r2SCAN+rVV10 gives AgMg2InSe4 [Pmn2_1] a density of 4.54 g/cm³, an energy above competing phases of 18 meV/atom and a cohesive energy of 3.50 eV/atom.